Computed values

We ran optB88-vdW//rev-vdW-DF2 on CH3CH(CH3)NCH* → CH3C(CH3)NCH* + H* on the Al-terminated NiAl(100) surface (remark: not checked against measurements) and found that its reaction energy for separately adsorbed reactants and products is 0.50 eV.